{"compound": "zinc-blende InP", "space_group": "F-43m", "system": "Ba on In's site", "method": "DD-RSH-CAM", "remark": "a charge may not be stable; this method missed its lab check on levels", "photoluminescence linewidth at room temperature for recombination of a conduction-band electron with the defect in charge state 0 [eV]": 0.33}
{"compound": "a-InGaZnO4 at a low density of 5.24 g/cm³", "system": "O atom (bonded to 1 In, 1 Ga and 1 Zn at 1.80 to 2.09 Å), non-defective cell, melt-quench realization 5", "method": "DFT (r2SCAN)", "remark": "such values missed their lab check; a learned potential made the glass", "¹⁷O quadrupole coupling C_Q (eQV_zz/h) [MHz]": 5.74, "quadrupolar asymmetry": 0.40}
{"compound": "H diffusion in bulk hcp Ru", "method": "DFT (PBEsol)", "remark": "the same calculation in r2SCAN missed its lab check", "migration barrier of the interstitial H [eV]": 0.58}
{"compound": "an extra N atom in amorphous Ru50Ta50", "system": "mean over cells, without zero-point energy", "method": "DFT (r2SCAN)", "remark": "not checked against measurements; for H in metallic glasses such barriers are mostly above the measured ones; a learned potential made the glass", "permeation activation energy (per atom, referenced to gas-phase N2) [eV]": -0.22, "E_a,diff [eV]": 1.80}
{"compound": "the gas-phase reaction AlMe2(dmae) → AlMe2 + dmae", "system": "dmae: 2-dimethylaminoethoxo", "method": "ωB97M-V//PBE0-D3(BJ)", "remark": "not checked against measurements", "reaction enthalpy for bond cleavage at 298 K [kJ mol⁻¹]": 581.2, "Gibbs energy change on reaction at 298 K and 1 bar [kJ mol⁻¹]": 518, "Gibbs energy change on reaction at 500 K and 1 bar [kJ mol⁻¹]": 475, "Gibbs energy change on reaction at 700 K and 1 bar [kJ mol⁻¹]": 434}
{"compound": "bare Rh(111) surface", "system": "C atom (in C10H10Co2O4; bonded to O and Co, and to 3 Rh of the surface) of reacted dicobalt hexacarbonyl tert-butylacetylene (split into C10H10Co2O4 (on Rh) and 2 × CO (on Rh)), adsorbate coverage of 1.01 per nm²", "method": "r2SCAN+rVV10", "remark": "other products may be lower", "length of the C–O bond [Å]": 1.22, "length of the C–Co bond [Å]": 1.83, "distance from C to the nearest surface Rh atom [Å]": 2.15, "max. C-Rh bond length (adsorbate-substrate) [Å]": 2.33, "height z (z = 0 at the top heavy atom of the adsorbate-free surface) [Å]": 1.7}
{"compound": "gas-phase dissociation Ti(MeCp)F3 → TiF3 + MeCp", "method": "ωB97M-V//ωB97X-D3(BJ)", "remark": "not checked against measurements", "energy required to break the bond at T = 0 K [eV]": 3.00}
{"compound": "bare Cu(111) surface", "system": "surface Cu atom (bonded to 9 Cu, and to N of the adsorbate; 0.1 Å above the adsorbate-free surface's top heavy atom; one of 2 alike) beside intact adsorbed MeNHNH2, adsorbate coverage of 1.14 per nm²", "method": "RPBE ΔSCF on r2SCAN+rVV10 geometries", "remark": "its lab check passed, but had no case like this", "E_B(Cu 2p3/2) (E_F = 0, calibrated to one experimental line) [eV]": 932.55, "ΔBE(Cu 2p3/2) vs. the substrate peak [eV]": -0.26}
{"compound": "H interstitial in amorphous In-Ga-O (In:Ga = 1:1)", "system": "S2 (180-atom structural model)", "method": "DD-PBE0", "remark": "a learned potential made the glass; the activation energy is too high, to judge by measurements", "long-range migration barrier from the lowest-energy site, charge state +1 [eV]": 1.40}
{"compound": "β-Si3N4(0001) with mixed NH2 (6.0 per nm²) and NH (6.0 per nm²) termination", "system": "reaction N-SiCl3* + N2H4 → N-SiCl2(NHNH2)* + HCl (co-reactant's ligand exchange; following N-H* + SiCl4 → N-SiCl3* + HCl; the grafted Si is bonded to one NH of the surface), 1.50 nm² supercell", "method": "ωB97M-V//r2SCAN+rVV10 with a CCSD(T) cluster correction", "remark": "r2SCAN+rVV10 missed its lab check on barriers; other bonds change too", "ΔE‡_rev (adsorbed products) [eV]": 0.92, "overall activation energy, largest rise from any state to a later one, with desorption included [eV]": 1.01}
{"compound": "(2×1)-reconstructed Si(100) surface with each dimer atom capped by one H", "system": "O atom (in CO; bonded to C) of reacted CO (inserted into a surface Si-Si bond), adsorbate coverage of 0.85 per nm²", "method": "r2SCAN+rVV10", "remark": "other products may be lower", "length of the O–C bond [Å]": 1.21, "height z (z = 0 at the top heavy atom of the adsorbate-free surface) [Å]": 2.3}
{"compound": "amorphous SiO2 with 4.1 OH per nm²", "system": "reaction [C4H9O3P]H* + MoOCl4 → [C4H9O3P]MoOCl3* + HCl at a full inhibitor layer of butylphosphonic acid (bound by BuPO3H2 + OH* → PC4H10O3* + H2O; 3.4 per nm²), 1.45 nm² cell, gas at 10 Pa", "method": "transition-state theory on optB88-vdW//r2SCAN+rVV10", "remark": "not checked against measurements; a chelated product may be lower; an unconfirmed saddle; one patch of a glass that a learned potential made; the slab has a lower form; with estimated vibrations", "log10 of the net rate per site in s⁻¹ at 250 °C, for this reaction in the absence of competing ones": -0.3, "log10 of the net rate per site in s⁻¹ at 400 °C, for this reaction in the absence of competing ones": -0.3, "log10 of the net rate per site in s⁻¹ at 550 °C, for this reaction in the absence of competing ones": -0.2}
{"compound": "SiMe3Cl adsorbed on fluorinated β-Ga2O3(010), with 2.9 terminal F and 8.7 bridging F per nm²", "system": "coverage 0.73 per nm², reacted: split into SiC3H9 (on F) and Cl (on Ga), 1 Si-Cl bond opened", "method": "rev-vdW-DF2//r2SCAN+rVV10", "remark": "not checked against measurements; the surface is metastable, as it has a lower form; other products may be lower", "reactive adsorption energy from the gas (negative if exothermic) [eV]": -1.68}
{"compound": "wurtzite Zn0.67Mg0.33O doped with Ti (2.08% of cation sites), charge-compensated by cation vacancies (2.08% of cation sites)", "system": "σ = 0, single SQS configuration, Zn30Mg16TiO48", "method": "DFT (PBEsol)", "remark": "not checked against measurements", "a lattice parameter [Å]": 3.256, "cell parameter c [Å]": 5.164}
{"compound": "α-Al2O3", "space_group": "R-3c", "system": "Sb on Al's site, net spin 1 μB at charge -3 and 0 μB at charge -4, in a metastable form at charge -3", "method": "DFT (r2SCAN)", "remark": "one charge is never the lowest (negative U); an unsure charge correction; such values missed their lab check", "Franck–Condon relaxation energy in charge state -3 after a vertical transition from charge state -4 [eV]": 1.45, "Huang–Rhys factor in charge state -3, starting from the geometry of charge state -4": 44, "ħΩ (charge -3, -3/-4 configuration coordinate) [meV]": 26, "Franck–Condon relaxation energy in charge state -4 after a vertical transition from charge state -3 [eV]": 1.45, "Huang–Rhys factor in charge state -4, starting from the geometry of charge state -3": 44, "ħΩ (charge -4, -3/-4 configuration coordinate) [meV]": 26}
{"compound": "missing N atom near the interface of a Si2N2O film on Si(001)", "system": "1.4 Å into the amorphous Si2N2O from interface 1, total charge +1, reaction: among the atoms of the N vacancy + H2, a step that breaks N-Si, Si-Si and H-H and forms Si-H and Si-H", "method": "HISS + transition-state theory with a kT/h prefactor", "remark": "one path at one site in one model; a more direct path may be much lower; not checked against measurements", "decadic logarithm of the forward rate constant in 1/s, corrected for zero-point energy, at 125 °C": -1.6, "decadic logarithm of the forward rate constant in 1/s, corrected for zero-point energy, at 400 °C": 4.6, "zero-point-corrected log10 of the reverse reaction rate in s⁻¹ at 125 °C": -3.7, "zero-point-corrected log10 of the reverse reaction rate in s⁻¹ at 400 °C": 3.3}